Computed values

AsPd₂Te (P2₁/c), substitutional tin impurity at the arsenic site, 1 of 8 replaced
functional: DFT (r2SCAN)
electronic density of states near the Fermi level (within about 0.4 eV): 0.443 states/eV per atom

ZnGaAsS (R3m), (11-20) surface, 9.8 Å film
functional: hybrid DFT (HSE06)
ionisation energy: 5.86 eV

RuCo2Ag (P3m1), neutral N interstitial, 36-atom cell
functional: DFT (r2SCAN)
electronic density of states near the Fermi level (within about 0.4 eV): 0.817 states/eV per atom
degree of spin polarisation around E_F: -19.50 %
net spin magnetization integrated over the cell: 27.73 μB
largest on-site spin moment: 1.889 μB

intermetallic Mn₃Ga (P6₃/mmc), (101̄0)-oriented surface, 13.2 Å thick film
functional: hybrid DFT (HSE06)
remark: not the ground state
electronic density of states near the Fermi level (within about 0.2 eV): 0.356 states/eV per atom
degree of spin polarisation around E_F: -33.80 %
largest on-site spin moment: 3.964 μB

titanium cobalt nickel silicide (Ti₂CoNi₂Si₁₀) (R3̄m)
functional: hybrid DFT (HSE06)
electronic density of states near the Fermi level (within about 0.4 eV): 0.218 states/eV per atom

intermetallic Fe₄CoPd₂Ni (P4mm)
functional: EAM (force field)
remark: doubtful: it relaxed to a cell whose proportions differ from the given one's by over 8%; without LO-TO splitting
highest phonon wavenumber at q = 0 (without LO–TO splitting): 295 1/cm

niobium vanadium carbide (NbVC) (C2/m), (010)-oriented surface, 7.5 Å thick film
functional: PET-OMAD-S (machine-learned potential)
surface formation energy: 3.11 J m-2

VPdS2 (P-6m2), (11-20) surface, 9.2 Å film
functional: PET-OMAD-S (machine-learned potential)
surface formation energy: 1.21 J m-2

lanthanum iron aluminum silicide (La₃FeAl₃Si₂) (P6̄2m), (101̄0)-oriented surface, 18.3 Å thick film
functional: DFT (r2SCAN)
work function: 2.83 eV

intermetallic Mg₂RhAl₃ (R3̄m), substitutional gold impurity at the rhodium site, 1 of 4 replaced
functional: MS-PBEl
remark: doubtful
electronic density of states near the Fermi level (within about 0.4 eV): 0.340 states/eV per atom

As₃Ca₃Cu₆PSb₂ (P31m)
functional: SCAN
remark: doubtful: it includes the strain energy of another functional's geometry
formation energy: -0.44 eV atom⁻¹

intermetallic Ca₂Pd₃ (P4/mbm), (101)-oriented surface, 10.7 Å thick film
functional: DFT (r2SCAN)
surface formation energy: 0.97 J m-2

B₂NP (Pmc2₁), (110)-oriented surface, 12.5 Å thick film
functional: PBEsol+D3(BJ)
remark: doubtful: it includes the strain energy of another functional's geometry
surface formation energy: 1.02 J m-2

CuNa₅O₂Te (P4/mmm), neutral sodium-site vacancy (14-fold site), pure-element reservoirs, 36-atom supercell
functional: PET-OMat-S (machine-learned potential)
defect formation enthalpy ΔH_f: 1.82 eV

AsAuO₄ (I4̄)
functional: r²SCAN+D3(BJ)
average electron effective mass: 1.98 m_0

lanthanum iridium antimonide (LaIrSb) (P6̄2m), (101̄0)-oriented surface, 6.5 Å thick film
functional: optB88-vdW
remark: doubtful: it includes the strain energy of another functional's geometry
surface formation energy: 1.15 J m-2

BaAl2S4 (I422), (100) surface, 7.7 Å film
functional: hybrid DFT (HSE06)
surface formation energy: 0.20 J m-2

indium aluminum gallium oxide (In₂AlGaO₆) (Cm)
functional: MACE-MPA-0+D3(BJ) (machine-learned potential)
average volume per atom: 12.5 A^3/atom

CsAuCdSe2 (C2/m), neutral Au vacancy, 30-atom cell
functional: DFT (r2SCAN)
remark: doubtful
net spin magnetization integrated over the cell: 0.436 μB
largest on-site spin moment: 0.108 μB

Hf4ZrTiN6 (P3), neutral Zr-on-Hf antisite (site 2 of 2), 36-atom cell
functional: DFT (LDA)
electronic density of states near the Fermi level (within about 0.4 eV): 0.282 states/eV per atom

Ca3Cu2Al7 (C2/m), (100) surface, 13.5 Å film
functional: DFT (LDA)
remark: doubtful: it includes the strain energy of another functional's geometry
surface formation energy: 1.19 J m-2

Ru2PtCuAl2 (P4/mmm)
functional: PET-MAD-S 1.6 (machine-learned potential)
B_0: 198 GPa

PtSbTe (P2₁3), substitutional copper impurity at the platinum site, 1 of 8 replaced
functional: DFT-PBEsol
energy of substitution: 0.97 eV

intermetallic Co₄PtNi₈ (C2/m)
functional: DFT-PBEsol
average volume per atom: 10.8 A^3/atom